DFT results

Ti2Ge3C5 [P3m1, No. 156] was studied in r²SCAN, where its formation energy equals 0.06 eV per atom. Within GGA-PBEsol, GaAgZr [C2/m, No. 12] is found to have an aggregate compressional wave velocity V_P of 4.609 km/s, an aggregate shear-wave velocity V_S of 2.176 km/s and a Debye temperature Θ_D from the average sound velocity of 278.5 K. Within GGA-PBEsol, AlGa2N2P [P3m1, No. 156] (-2% biaxial strain in the (11-20) plane) (remark: doubtful) is found to have a resistivity ρ at 300 K of 50.5 micro-ohm cm. Al2In2NP3 [Pmm2, No. 25] (-1.5% uniaxial strain along [010]) was studied in GGA-PBEsol (remark: without LO-TO splitting), where its ω_max(Γ) equals 649 1/cm. Within PET-OMAD-S (machine-learned potential), Sn8CSi [I-4, No. 82] is found to have an elastic stiffness coefficient c44 of 28.37 GPa, a ν_H of 0.314, an aggregate compressional wave velocity V_P of 3.766 km/s, an aggregate shear-wave velocity V_S of 1.959 km/s and a Debye temperature Θ_D from the average sound velocity of 214.0 K. Within GGA-PBEsol, ZnCd2MgTe4 [I-4, No. 82] is found to have a reciprocal of the direction-averaged inverse hole effective mass of 0.220 m_0, an isotropic shear modulus μ (Hill approximation) of 15.18 GPa, a Young's modulus (Voigt–Reuss–Hill average) of 40.64 GPa, an elastic stiffness coefficient c11 of 54.21 GPa and an elastic stiffness coefficient c12 of 35.55 GPa. AlGaIn2Sb4 [Pm, No. 6] was studied in PET-MAD-S 1.6 (machine-learned potential), where its formation energy equals -0.22 eV per atom. Within GGA-PBEsol, Sr2K2NiO2S2 [I4/mmm] is found to have an aggregate shear-wave velocity V_S of 2.689 km/s and a Debye temperature Θ_D from the average sound velocity of 334.8 K.